DFT results

[PBEsol on HSE06 geometries] wurtzite GaN, substitutional Cd impurity at the Ga site next to a substitutional P impurity at the N site, charge 0, spin 1/2, about Cs symmetry, nucleus: Ga with 3 N at 1.92 to 1.93 Å and 1 P at 2.23 Å, 2.23 Å from the atom with the most spin: C_Q(⁶⁹Ga) = 11.2 MHz, spin density integrated over the atom's Voronoi cell = 0.007 electrons
[DD-PBE0 on HSE06 geometries] 3C-SiC [F4̄3m, cubic], substitutional Ga impurity at the Si site, 3C polytype, charge 0, spin 1/2, about C3v symmetry, nucleus: Ga with 4 C at 1.98 to 2.11 Å, part of the defect, 2.11 Å from the atom with the most spin: C_Q(⁶⁹Ga) = 42.5 MHz, spin density integrated over the atom's Voronoi cell = 0.035 electrons
[DD-PBE0 on HSE06 geometries] β-Ga2O3 [C2/m], Fe on Ga's site next to Si on Ga's site, charge +1, spin 5/2, on the Ga site with 4 O at a mean 1.84 Å and the Ga site with 6 O at a mean 2.00 Å, about Cs symmetry, nucleus: Ga with 4 O at 1.83 to 1.87 Å, 3.34 Å from the atom with the most spin, mean of 2 alike: C_Q(⁶⁹Ga) = 15.1 MHz, spin density integrated over the atom's Voronoi cell = 0.005 electrons
[HSE06] m-ZrO₂, substitutional Cl impurity at the O site next to a substitutional Ga impurity at the Zr site, charge +1, spin 1/2, on the O site with 3 Zr at a mean 2.09 Å, about C1 symmetry, nucleus: Ga with 4 O at 1.89 to 2.07 Å and 1 Cl at 2.34 Å, part of the defect, 2.57 Å from the atom with the most spin (remark: this charge is never the stable one): C_Q(⁶⁹Ga) = -15.5 MHz, EFG asymmetry parameter η = 0.30, spin density integrated over the atom's Voronoi cell = 0.000 electrons, integrated s spin density inside the atomic PAW sphere = -0.002 electrons, local p-channel spin population (PAW-sphere projection) = -0.003 electrons, integrated d spin density inside the atomic PAW sphere = 0.002 electrons
[r²SCAN on HSE06 geometries] InGaZnO4 [P2/m], Ga on Zn's site next to Li on Zn's site, Ga and Zn ordered in rows, charge +1, spin 1/2, about C1 symmetry, nucleus: Ga with 5 O at 1.87 to 2.15 Å, part of the defect, 4.14 Å from the atom with the most spin: C_Q(⁶⁹Ga) = 8.72 MHz, spin density integrated over the atom's Voronoi cell = 0.000 electrons